r2SCAN run on PtHg2 (110) (space group P4/mmm), outermost layer half a plane of Hg, subsurface Pt finished: surface energy = 0.81 J/m2
HSE06 run on Y4Zr3O12 (001) (space group P-1), outermost layer 2 O, subsurface Zr, from the bulk band edges finished: conduction band minimum below the vacuum level = 1.84 eV
r²SCAN+rVV10 with HSE06 band edges run on chalcopyrite MgSnAs2, H_i finished: ε(+/−) − E_v = 1.04 eV, E_c − ε(+/−) = 0.26 eV
r²SCAN with HSE06 band edges run on Hf3O3N2 (space group Cmcm), Cr_Hf, crystallographic site 8f, atomic coordinates (0, 0.14, 0.56) finished: full width at half maximum of the emission band at 300 K for electron capture at charge 0 = 0.67 eV
r²SCAN with HSE06 band edges run on Hf2N2Se (space group P63/mmc), N on Se's site, in the growth that favours it most finished: formation energy (E_F = E_g/2) = 2.29 eV
r²SCAN+rVV10 run on NaPH2Se2 (space group C2/m) finished: monolayer thickness between outermost atomic centers = 4.66 Å, bulk layer spacing d = 6.42 Å, shortest interlayer contact = 2.40 Å
r²SCAN on a learned potential's paths run on Cu2MgO3 (space group Pmmn), Mg migration by the vacancy mechanism, charge: 2, path: the easiest finished: diffusion barrier = 1.40 eV
HSE06 run on K3Ta2AsS11 (010) (space group Cc), outermost layer half a plane of K, subsurface S, half a plane of K and S, from the bulk band edges finished: valence band maximum below the vacuum level = 4.94 eV
HSE06 run on HgCd2Te2Se (space group Cmc2_1), V_Te (remark: further charges may be stable) finished: ε(2+/0) − E_v = 0.72 eV, E_c − ε(2+/0) = 0.29 eV
r2SCAN run on Dy3GaS6 (010) (space group Cmc2_1), outermost layer 2 S, subsurface S, from the bulk band edges (remark: 4f levels left out) finished: conduction band minimum below the vacuum level = 4.70 eV
r2SCAN run on Sc6AsS4 (100) (space group Cmcm), outermost layer Sc6AsS4, subsurface Sc6AsS4 finished: work function = 3.31 eV
PBE0 run on hafnon (hafnium orthosilicate), V_Si-F_O complex (remark: F_O–v_Si(+1) can rearrange into a lower defect; the host may rearrange around F_O–v_Si(+1); F_O–v_Si can rearrange into a lower defect; v_Si(0) can rearrange into a lower defect; v_Si can rearrange into a lower defect) finished: binding energy of the complex ((F_O-V_Si)^{+} formed from F_O^{+} + V_Si^{0}, positive means attraction) = 2.23 eV
r²SCAN with HSE06 band edges run on CdZnO2 (space group Pna2_1), Zn_i (remark: further charges may be stable) finished: ε(2+/+) − E_v = 1.53 eV, E_c − ε(2+/+) = 0.07 eV, ε(+/0) − E_v = 1.58 eV, E_c − ε(+/0) = 0.02 eV
r2SCAN run on titanium monoboride (TiB) (space group Pnma), (001) face, outermost layer B, subsurface Ti finished: work function = 3.52 eV
r2SCAN run on Gd2.167Y0.833GaO6 (space group Cmc2_1), random solid solution finished: mean abs. μ_spin in Gd spheres = 6.84 μ_B
r²SCAN+rVV10 with HSE06 band edges run on C17H17ClN2O3 (space group P-1), Cl vacancy, in equilibrium with the phases into which the crystal would decompose (remark: Its formation energy is below zero at every Fermi level, so either the crystal takes up this defect in bulk, or a competing phase that would limit it isn't listed) finished: charge-state +1 formation energy (E_F at the VB maximum) = 0.34 eV, charge-state 0 formation energy (E_F at the VB maximum) = -0.62 eV, charge-state -1 formation energy (E_F at the VB maximum) = 1.73 eV